First-principles data

3C-silicon carbide (space group F-43m), strontium incorporated on the carbon sublattice, charge +4
functional: HSE06
remark: from a small supercell, whose images affect the defect strongly; rough, as an atom is too loosely held to be harmonic
Sr–Si bond-stretching stiffness for each of the 4 Si atoms closest to Sr: 7.8 eV/Å²